Computed values

In3As2Sb (space group P3m1), neutral As vacancy (site 1 of 2), 24-atom cell, from the pure elements | r2SCAN meta-GGA (remark: doubtful: it includes the strain energy of another functional's geometry) | formation energy E_f: 2.43 eV
Bi3Sb (space group Cm), (010) face, 6.8 Å thick film | GGA-PBE | γ_surf: 0.36 J m⁻²
MoAs (space group P63/mmc) | GGA-PBEsol | a-axis length: 3.313 Å | unit-cell edge length c: 13.34 Å
Fe2Pt3Ni (space group P2/m) | WC | net magnetization: 1.29 μB/atom
TiSiO4 (space group C2) | rev-vdW-DF2 (remark: doubtful: it includes the strain energy of another functional's geometry) | ΔEf: -2.99 eV/atom
TiN, thin film exposing the (11-20) face, thickness of about 7 Å, with substitution of the outermost Ti by Cr | GGA-PBE | net magnetization: 0.38 μB/atom
C54 TiSi2 (space group Fddd), (010) face, 6.1 Å thick film | PET-OMAD-S (machine-learned potential) | γ_surf: 2.15 J m⁻²
TaN (space group P63/mmc), W_Ta defect (site 1 of 2), 1 out of 16 | GGA-PBE | a-axis length: 2.927 Å | unit-cell edge length c: 11.71 Å | average of the 6 shortest interatomic distances from the doping site: 2.191 Å | ΔV/V (per-atom volumes): -0.495 %
Hf2NiCu (space group Amm2) | GGA-PBEsol | electronic DOS in a window of about ±0.2 eV centered on the Fermi energy: 0.987 states/eV per atom | average band velocity magnitude at EF: 2.199 10⁵ m/s
Hf4S2Se3Te3 (space group P3m1), Zr_Hf defect (site 3 of 4), 1 out of 12 | MACE-MPA-0 (machine-learned potential) (remark: doubtful: it includes the strain energy of another functional's geometry) | substitution energy E_sub: -0.11 eV
FeNbSb half-Heusler, (110) face, 8.4 Å thick film | GGA-PBE (remark: doubtful) | γ_surf: 1.91 J m⁻²
ordered Mg0.5Zn0.5O (space group P3m1), V_Zn (q = 0) defect, (0001)-oriented, in-plane biaxial strain of +2%, supercell size 36 atoms | optB88-vdW+U | net spin magnetisation per cell: 2 μB | largest single-site spin moment (m_max): 0.254 μB